Compound; Space group; System; expt.; Theory; Remark; Result
Ca-Ti-Nb-Ir compound CaTiNbIr₂; I4̄m2, no. 119; Hf(Ca), 1 out of 5; -; DFT-LDA; -; density of states within about 0.4 eV of the Fermi level 0.669 states/eV per atom
V-Mo-Pd compound V₃Mo₂Pd; P4/mmm, no. 123; Fe(V) (next to 4 Mo, 4 Pd and 6 V), 1 out of 12; -; DFT (PBEsol); -; substitution energy 0.33 eV
PtS (platinum sulfide); P4₂/m, no. 84; Si(S), 12.5% Si substitution; undoped PtS (tetragonal, B17, P42/mmc): optical gap 0.8 eV (polycrystal); hybrid DFT (HSE06); -; "calculated widest gap near the Fermi level 0.891 eV; calculated gap between filled and empty levels 0.891 eV"
half-Heusler TiIrAs; F-43m; -; -; hybrid DFT (HSE06); -; calculated band gap 1.72 eV
Ta-Nb-W-Co compound TaNbW₂Co₁₂; P3m1, no. 156; Ta(Co)⁰ (next to 8 Co, 1 Nb and 3 W), 48-atom cell, μi = μi(pure element); -; DFT (r2SCAN); doubtful: the cells may be in different spin or electronic states, so their differences needn't come from the stated change; defect formation energy -0.01 eV
Ga₇P₃As₃Sb; R3m, no. 160; Al(Ga) (site 5 of 7), 1 out of 21; -; r2SCAN+D3(BJ)-ATM+SOC; doubtful: it includes the strain energy of another functional's geometry; substitution energy -0.39 eV
β-SnLi (001) surface; -; film 4.3 angstroms in thickness; -; optPBE-vdW; -; work function 4.08 eV
ZnTeMoO6; P21212; sheet, 1 layer; -; r2SCAN+D3(BJ); -; ionization energy 8.15 eV
Ag2CrO2; P-3m1; -; -; HSE12s; -; largest spin moment on one atom 2.588 μB
Cr-Co-Ga compound CrCo₄Ga₃; P4/mmm, no. 123; Sn(Ga) (14-fold site), 16.7% Sn substitution; -; optB88-vdW; doubtful: the average over energy may be far from the value at the Fermi level itself, and can even change the other way; spin polarisation near the Fermi level 38.28 %
Ti3TaNb2Ru6; P-3m1; neutral Ti vacancy (site 2 of 2), 36-atom cell; -; DFT (PBEsol); -; density of states within about 0.4 eV of the Fermi level 0.779 states/eV per atom
Ni₂Pd₂Fe₆CoMn; Pm, no. 6; -; -; DFT (PBEsol); doubtful; "density of states within about 0.4 eV of the Fermi level 0.986 states/eV per atom; spin polarisation near the Fermi level -21.64 %; largest spin moment on one atom 2.675 μB"
Cs3IrF6; C2/m; (010) surface, 6.4 Å film; -; DFT (r2SCAN); -; electron affinity 0.86 eV
Hf7TiC6N2; Cm; B substituting for N (site 2 of 2), 1 in 4; -; PBEsol+DMFT; -; "largest lasting moment of a d shell in the paramagnet 0.042 μB; largest instantaneous moment of a d shell 1.480 μB"
InAuSb₂ (indium gold antimonide); P3m1, no. 156; (112̄0) surface plane, film 6.4 angstroms in thickness; -; PBEsol+D3(BJ); doubtful: the gap is so narrow that the bands may be crossed or inverted; calculated band gap 0.09 eV
YLuN2; P-3m1; -; -; SG4; -; bulk modulus 176 GPa
CsKNa₂Se₂ (cesium potassium sodium selenide); P4mm, no. 99; -; -; vdW-DF3-opt2; -; hole mass (harmonic mean over directions) 1.124 m_e
CuAsO₂; C2, no. 5; -; -; DFT (PBEsol); -; bulk modulus 42 GPa
YFeSi (yttrium iron silicide); P4/nmm, no. 129; (100) surface plane, film 6.0 angstroms in thickness; -; PET-OMat-S (machine-learned potential); -; surface energy 1.51 J/m2
Rb5SrK2Zn4Ge4; P1; close pair; -; DFT (r2SCAN); doubtful; net spin moment of the cell 0.000 μB
GeAs₂; Pbam, no. 55; 2D slab, 1 monolayer; bulk GeAs2 (orthorhombic GeAs2 type, Pbam): band gap 1.06 eV; HSEsol; -; calculated band gap 1.77 eV
6R-TaS₂; R3m, no. 160; Ce(Ta) (site 2 of 2), 1 out of 8; -; SevenNet-l3i5 (machine-learned potential); doubtful: it includes the strain energy of another functional's geometry; substitution energy -0.02 eV
Cs2AuBi; Cmcm; neutral Bi vacancy, 32-atom cell; -; rMS-RPBEl; -; largest spin moment on one atom 0.031 μB
Pt-Cu compound PtCu; I4₁/amd, no. 141; (001) surface plane, film 3.8 angstroms in thickness; -; DFT (PBEsol); -; density of states within about 0.2 eV of the Fermi level 1.235 states/eV per atom
SnSiS₂Te₂; P2₁, no. 4; -; -; LAK; -; "onset of strong absorption (10 per μm) 2.185 eV; reflectance at 589 nm 27.83 %; refractive index at 589 nm 3.191; extinction coefficient at 589 nm 0.347; refractive index at 193 nm 2.169; extinction coefficient at 193 nm 1.779"
Hg₈Be₂Se₆Te₃S; C2, no. 5; -; -; B1WC; doubtful: it includes the strain energy of another functional's geometry; energy of mixing from BeHg4Se3Te2 and BeHg4Se3S2 in the Imm2 structure 8.544 meV/atom
InZnAsSe (112̄0) surface; R3m, no. 160; film 16.7 angstroms in thickness; -; HISS; doubtful: it includes the strain energy of another functional's geometry; surface energy 0.48 J/m2
Pt-Pd compound Pt₅Pd₄; Immm, no. 71; (010) surface plane, film 8.3 angstroms in thickness; -; EAM (force field); -; surface energy 2.21 J/m2
Mn₈P₂Sb₅As; Cm, no. 8; -; -; DFT (r2SCAN); doubtful: it relaxed to a cell whose proportions differ from the given one's by over 8%; net moment 1.84 μB/atom
Ag-Cu-Al compound Ag₅CuAl₄; Pm, no. 6; Au(Ag) (site 4 of 5), 1 out of 20; -; optPBE-vdW; -; density of states within about 0.4 eV of the Fermi level 0.266 states/eV per atom
Ca₂RhN₂ (calcium rhodium nitride); I4/mmm, no. 139; -; -; SevenNet-0 (machine-learned potential); -; volume 16.2 Å³/atom
BiMg₄SbP₂O₁₂; Amm2, no. 38; -; -; DFT (r2SCAN); -; volume 12.1 Å³/atom